Computed values

## H4FeO2Cl2 [C2/m], (110) surface, 11.5 Å film
DFT-PBE results
film thickness (nucleus to nucleus): 10.01 Å
smallest interatomic separation: 0.976 Å